Crystal, System, Method, Remark, Forward activation barrier from the adsorbed reactant [eV]
"transfer of H from adsorbed Rh(Me-amd)(CO)2 to the surface, giving Rh(CH3NC(CH3)NCH2)(CO)2* and H*, on Rh(111) carrying 11.4 Al per nm²", "1.57 nm² cell, Me-amd: N,N'-dimethylacetamidinate", RPBE//rev-vdW-DF2, "the surface itself rearranges; the layer rearranges into a higher form than its reference, and a lower one may exist; an adsorbed state may be short-lived; it may split as it lands; the layer has a lower arrangement that the search missed; the search may have missed a lower arrangement of the layer", 0.93
BH3* → BH2* + H* on Ir(211) already carrying 14.6 × 10¹⁴ F adatoms/cm², 1.09 nm² cell, r2SCAN+rVV10//rev-vdW-DF2, "the same calculation in rev-vdW-DF2 missed its lab check on clean surfaces' barriers; the layer rearranges into a higher form than its reference, and a lower one may exist; the layer has a lower arrangement that the search missed; the barrier may be far too high, as the path may not begin at the reactant's lowest pose; the saddle has no imaginary mode on a rigid slab; the saddle is mainly another motion than the bond's breaking", 0.34